Computed values

tetragonal (P42/nmc) HfO2 with La on 6.25% of the cation sites and Nb on 6.25% of the cation sites, clamped to the polar phase's (001) plane at -2% biaxial strain, in its own lowest orientation, one quasi-random Hf28La2Nb2O64 cell; r2SCAN+rVV10 (remark: the tetragonal cell is distorted, and is tetragonal only on average); mean bond length of niobium atoms: 1.924 Å